Simulation summary

1. CaY2TeSe3 in No. 6: DFT (PBEsol) longitudinal wave speed cL in a polycrystal 4.051 km/s, polycrystalline transverse sound velocity 2.395 km/s, Debye temperature ΘD from the average sound velocity 257.2 K